Simulation summary

CdAlBr4 (P-3) was studied in r2SCAN+rVV10, where its highest vibration at Γ, without the longitudinal shift equals 440 cm⁻¹, its strongest Raman line between 120 and 400 cm⁻¹ equals 121 cm⁻¹, its scattering efficiency of the strongest Raman line between 120 and 400 cm⁻¹ equals 263.6 10⁻⁹ per cm and steradian, its scattering efficiency of all the Raman lines between 120 and 400 cm⁻¹, longitudinal ones aside equals 457.9 10⁻⁹ per cm and steradian and its share of the strongest Raman line between 120 and 400 cm⁻¹ in the spectrum's area equals 26 %.
Within r2SCAN, MgNiZnAl (F-43m) is found to have a density of 5.24 g/cm³, a cohesive energy of 3.06 eV/atom and a states at Fermi level of 0.292 per eV per atom.
Ba3TeO6 (P21/c) (temperature: 300) was studied in Boltzmann equation in PET-MAD, on a structure that the potential relaxed and DFT didn't, where its mean lattice thermal conductivity at 300 K by the Boltzmann equation in a learned potential equals 0.82 W/(m K), its lattice thermal conductivity in its best direction at 300 K by the Boltzmann equation in a learned potential equals 0.96 W/(m K), its lattice thermal conductivity in its worst direction at 300 K by the Boltzmann equation in a learned potential equals 0.72 W/(m K), its ratio of the best direction's lattice thermal conductivity to the worst's at 300 K by the Boltzmann equation in a learned potential equals 1.34, its mean lattice thermal conductivity with one isotope of each element at 300 K by the Boltzmann equation in a learned potential equals 0.82 W/(m K) and its mean width of the phonons, as a share of their frequency, at 300 K by the Boltzmann equation in a learned potential equals 3.6 %.
mullite-type PbAlO(BO3) was studied in r2SCAN, from the elastic constants, where its longitudinal sound speed of a polycrystal equals 5.01 km/s, its shear sound speed of a polycrystal equals 2.91 km/s and its Debye temperature from the elastic constants equals 414 K.